Calculated properties

compound	system	method	remark	result
nitrogen substituting for oxygen together with added fluorine near the amorphous Al2O3/amorphous InGaZnO4 interface	at a depth of 6.5 Å in amorphous InGaZnO4 from interface 1	DFT (r2SCAN)	one site in one model; a metastable level in HSE06; the glass itself may hold the carrier; the same calculation in HSE06 missed its lab check	transition level above valence band of amorphous InGaZnO4 (-1/-2) 1.07 eV
W on Ga's site with added H near the interface of amorphous SiO2 on amorphous InGaZnO4	2.7 Å into the amorphous InGaZnO4 from interface 1	TASK	one site in one model; one charge is only metastable; the glass itself may hold the carrier; the same calculation in HSE06 missed its lab check	transition level above valence band of amorphous InGaZnO4 (+1/0) 2.91 eV